## BaLa2PtO5 in P4/mbm, Ba-on-La antisite
HSE06 results
remark: further charges may be stable
(0/-1) thermodynamic transition level above the valence band edge: 0.40 eV
(0/-1) thermodynamic transition level below the conduction band edge: 3.27 eV

## Mg2ZnO3 in P-3m1, Al on Mg's site
HSE06 results
(+1/0) thermodynamic transition level above the valence band edge: 4.94 eV
(+1/0) thermodynamic transition level below the conduction band edge: 0.03 eV

## wadeite (K2ZrSi3O9), interstitial H
r2SCAN with HSE06 band edges results
(+1/-1) thermodynamic transition level above the valence band edge: 4.46 eV
(+1/-1) thermodynamic transition level below the conduction band edge: 2.22 eV

## SrMgZnF6 in P-31c, F-site vacancy
HSE06 results
remark: further charges may be stable
(+1/-1) thermodynamic transition level above the valence band edge: 5.92 eV
(+1/-1) thermodynamic transition level below the conduction band edge: 1.94 eV

## Sn7GeO16 in Immm, F on O's site, site 8l at 0 0.19 0.38
HSE06 results
(+1/0) thermodynamic transition level above the valence band edge: 2.81 eV
(+1/0) thermodynamic transition level below the conduction band edge: 0.02 eV

## CdZn2S3 in Cc, S-site vacancy, site at 0.14 0.26 0.87, multiplicity 4, Wyckoff letter a
DD-RSH-CAM results
remark: further charges may be stable
(+2/0) thermodynamic transition level above the valence band edge: 1.94 eV
(+2/0) thermodynamic transition level below the conduction band edge: 1.53 eV

## wurtzite-kesterite CZSiS, Cu-on-Zn antisite
DD-RSH-CAM results
(0/-1) thermodynamic transition level above the valence band edge: 1.29 eV
(0/-1) thermodynamic transition level below the conduction band edge: 2.44 eV

## LaPdSbO6 in P312, N replacing O
DD-RSH-CAM results
(+1/0) thermodynamic transition level above the valence band edge: 0.49 eV
(+1/0) thermodynamic transition level below the conduction band edge: 4.39 eV
(0/-1) thermodynamic transition level above the valence band edge: 3.69 eV
(0/-1) thermodynamic transition level below the conduction band edge: 1.19 eV

## K3(SeO4)F in I4/mcm, Cl replacing O
HSE06 results
(+1/0) thermodynamic transition level above the valence band edge: 2.90 eV
(+1/0) thermodynamic transition level below the conduction band edge: 3.31 eV
(0/-1) thermodynamic transition level above the valence band edge: 3.35 eV
(0/-1) thermodynamic transition level below the conduction band edge: 2.86 eV

## barium hexachloroplatinate(IV) in C2/c, Fe replacing Pt
HSE06 results
(+1/0) thermodynamic transition level above the valence band edge: 0.07 eV
(+1/0) thermodynamic transition level below the conduction band edge: 3.03 eV
(0/-1) thermodynamic transition level above the valence band edge: 0.87 eV
(0/-1) thermodynamic transition level below the conduction band edge: 2.23 eV

## B1 magnesium monoxide, Li replacing Mg complexed with Ti replacing Mg
r²SCAN results
(+1/0) thermodynamic transition level above the valence band edge: 3.07 eV
(0/-1) thermodynamic transition level above the valence band edge: 4.69 eV

## CsNaTe in P4/nmm, interstitial H
HSE06 results
(+1/-1) thermodynamic transition level above the valence band edge: 1.55 eV
(+1/-1) thermodynamic transition level below the conduction band edge: 1.34 eV

## tricalcium tungstate in R-3, Nb replacing W, crystallographic site 3b, atomic coordinates (0, 0, 0.5)
HSE06 results
remark: further charges may be stable
(+1/-1) thermodynamic transition level above the valence band edge: 1.18 eV
(+1/-1) thermodynamic transition level below the conduction band edge: 3.69 eV

## rutile SnO2 in P42/mnm, Sn vacancy
r2SCAN with HSE06 band edges results
(-3/-4) thermodynamic transition level above the valence band edge: 2.65 eV
(-3/-4) thermodynamic transition level below the conduction band edge: 0.19 eV

## Bi4Se3S3 in Pmc2_1, Se-site vacancy, site at 0 0.05 0.71, multiplicity 2, Wyckoff letter a
r2SCAN+rVV10 with HSE06 band edges results
remark: further charges may be stable
(+2/0) thermodynamic transition level above the valence band edge: 1.33 eV
(+2/0) thermodynamic transition level below the conduction band edge: 0.35 eV

## lead zirconate titanate 50/50 in R3m, W replacing Ti
HSE06 results
(+2/+1) thermodynamic transition level above the valence band edge: 2.84 eV
(+2/+1) thermodynamic transition level below the conduction band edge: 1.07 eV

## Cd2SnSiAs4 in I-4, Si-site vacancy
r2SCAN+rVV10 with HSE06 band edges results
(+2/0) thermodynamic transition level above the valence band edge: 0.04 eV
(+2/0) thermodynamic transition level below the conduction band edge: 0.87 eV

## CdAlAsSe in R3m, Li replacing Cd
r2SCAN+rVV10 with HSE06 band edges results
remark: further charges may be stable
(0/-1) thermodynamic transition level above the valence band edge: 0.46 eV
(0/-1) thermodynamic transition level below the conduction band edge: 1.55 eV

## alpha-quartz silicon(IV) oxide, C replacing O complexed with interstitial Na
PBE0 results
remark: C_O–Na_i(+3) may not be converged; C_O–Na_i(+2) may not be converged; the host may rearrange around C_O–Na_i(+3)
(+3/+2) thermodynamic transition level above the valence band edge: 1.29 eV

## baddeleyite-type niobium(V) oxynitride, interstitial H
DD-RSH-CAM results
(+1/0) thermodynamic transition level above the valence band edge: 2.80 eV
(+1/0) thermodynamic transition level below the conduction band edge: 0.02 eV

## zinc-blende boron nitride, Be replacing B complexed with Be replacing B
r²SCAN results
remark: a level of Be_B–Be_B(0) may be missing
(0/-1) thermodynamic transition level above the valence band edge: 0.25 eV

## YSc3O6 in Ia-3, O self-interstitial
r2SCAN with HSE06 band edges results
(+2/+1) thermodynamic transition level above the valence band edge: 0.37 eV
(+2/+1) thermodynamic transition level below the conduction band edge: 5.04 eV
(+1/0) thermodynamic transition level above the valence band edge: 0.91 eV
(+1/0) thermodynamic transition level below the conduction band edge: 4.50 eV
(0/-2) thermodynamic transition level above the valence band edge: 1.82 eV
(0/-2) thermodynamic transition level below the conduction band edge: 3.59 eV

## cubic zinc thioindate, S self-interstitial
HSE06 results
remark: further charges may be stable
(+4/+2) thermodynamic transition level above the valence band edge: 0.32 eV
(+4/+2) thermodynamic transition level below the conduction band edge: 2.04 eV
(+2/0) thermodynamic transition level above the valence band edge: 0.91 eV
(+2/0) thermodynamic transition level below the conduction band edge: 1.45 eV

## MgAs4 in P4_12_12, Sn replacing As, crystallographic site 8b, atomic coordinates (0.07, 0.68, 0.8)
DD-RSH-CAM results
remark: further charges may be stable
(0/-1) thermodynamic transition level above the valence band edge: 0.38 eV
(0/-1) thermodynamic transition level below the conduction band edge: 1.08 eV